DFT results

Formula & Symmetry & Method & Result \\
\hline
Ni2CuIn & I4/mmm & PET-OMat-S (machine-learned potential) & bulk elastic modulus 143 GPa \\
TaW & Cmme & LAK & mean density of states in a window of roughly ±0.2 eV centred on EF 0.680 states/eV per atom; mean Fermi speed 5.867 10⁵ m/s \\